First-principles data

| formula | symmetry | theory | conduction-band effective mass [m_e] |
|---|---|---|---|
| Ag2SnTe2S | Cmc21, orthorhombic | r²SCAN+rVV10 | 0.08 |